Within r²SCAN, InTaCl3 (R-3) is found to have a shear modulus of 7 GPa and a Young's modulus of 19 GPa. Within r²SCAN, BiAs (Pnma) is found to have a shear modulus of 14 GPa and a Young's modulus of 36 GPa. ScNb4C4N (I4/mmm) was studied in PBEsol, where its shear modulus equals 207 GPa and its Young's modulus equals 503 GPa. Within r²SCAN, MgPo (R-3m) is found to have a shear modulus of 20 GPa and a Young's modulus of 52 GPa. FeSi2 (P4/mmm) was studied in r²SCAN, where its shear modulus equals 140 GPa and its Young's modulus equals 340 GPa. As measured, FeSi2 (Cmce) has a Young's modulus of 205 GPa. Within r²SCAN, Bi2ZnO6 (P42/mnm) is found to have a shear modulus of 60 GPa and a Young's modulus of 159 GPa. Within r²SCAN, Zn3GaAl4 (R-3m) is found to have a shear modulus of 26 GPa and a Young's modulus of 72 GPa. Within PBEsol, BiCuTe2 (R3m) is found to have a shear modulus of 18 GPa and a Young's modulus of 49 GPa. Cd2GaAsS2 (Pmn21) was studied in r2SCAN+rVV10, where its shear modulus equals 24 GPa and its Young's modulus equals 64 GPa. La6Al14Sn18Ge2Sb19 (P-3m1) was studied in r²SCAN, where its shear modulus equals 29 GPa and its Young's modulus equals 73 GPa. Within r²SCAN, MoTc4Si3 (Cmcm) is found to have a shear modulus of 131 GPa and a Young's modulus of 340 GPa. Within r2SCAN+U, NaCuO2 (Pmmn) is found to have a shear modulus of 43 GPa and a Young's modulus of 108 GPa. delafossite CuScO2 (R-3m) was studied in r2SCAN+rVV10, where its shear modulus equals 48 GPa and its Young's modulus equals 131 GPa. Within PBEsol, V3SiB4 (Pmmm) is found to have a shear modulus of 133 GPa and a Young's modulus of 343 GPa. SrNb2CN2 (P63/mmc) was studied in r²SCAN, where its shear modulus equals 149 GPa and its Young's modulus equals 366 GPa. RbTlCu2O2 (P-4m2) was studied in r2SCAN+U, where its shear modulus equals 9 GPa and its Young's modulus equals 23 GPa. ScTaB4 (Pbam) was studied in r²SCAN, where its shear modulus equals 177 GPa and its Young's modulus equals 420 GPa. CaPrSiBr (R3m) was studied in r2SCAN+rVV10, where its shear modulus equals 22 GPa and its Young's modulus equals 56 GPa. Within r²SCAN, Ta2V3Si (P63/mmc) is found to have a shear modulus of 77 GPa and a Young's modulus of 205 GPa. Within r2SCAN+rVV10, (NO)F·4HF (Cc) is found to have a shear modulus of 7 GPa and a Young's modulus of 19 GPa. Within r²SCAN, VCr3SiB4 (Imm2) is found to have a shear modulus of 196 GPa and a Young's modulus of 482 GPa. Mg49Ge17Bi6Sb4 (F-43m) was studied in r²SCAN, where its shear modulus equals 34 GPa and its Young's modulus equals 83 GPa. Within r²SCAN, MgCd2ZnSb4 (Pc) is found to have a shear modulus of 23 GPa and a Young's modulus of 60 GPa. In7Se2S7 (C2/m) was studied in r2SCAN+rVV10, where its shear modulus equals 30 GPa and its Young's modulus equals 76 GPa.